r2SCAN gives L12 YAl3 [Pm-3m] a mean atomic volume of 19.1 Å3/atom. LDA predicts that Be2CdZn2S5 [R3m] has a calculated Eg of 1.94 eV. HSE06 predicts that Cu₄HfMg [F4̄3m, No. 216] has an incompressibility of 116 GPa. HSE06 predicts that Au3Sn2In [P-6m2] has a formation energy per atom of 0.07 eV per atom. PBEsol predicts that CdMgO₄Zn₂ [I4̄m2, No. 119] (+2% biaxial strain in the (001) plane) has a mean atomic volume of 10.8 Å3/atom. r2SCAN predicts that GeSi11C2 [R3m] (-1.6% uniaxial strain along [0001]) has a DOS near EF (about ±0.4 eV) of 0.070 states/eV per atom, a strain energy per atom of 3.411 meV/atom and a σ_uniaxial (tensile > 0) of -3.938 GPa. HISS predicts that CaF₆Mn [R3̄, No. 148] (-1.5% uniaxial strain along [0001]) (remark: without LO-TO splitting) has a highest optical phonon frequency at Γ of 677 1/cm. PBEsol gives BiInO₃ [Pna2₁, No. 33] (+1.5% biaxial strain in the (010) plane, other dimensions held) (remark: without LO-TO splitting) a highest optical phonon frequency at Γ of 551 1/cm.